Calculated properties

Crystal; Space group; Theory; Reflectance (450 nm) [%]; Reflectance (550 nm) [%]; Reflectance (633 nm) [%]; Reflectance (650 nm) [%]
Mn6AlGe; P4/mmm; DFT-r2SCAN; 46; 52; 54; 54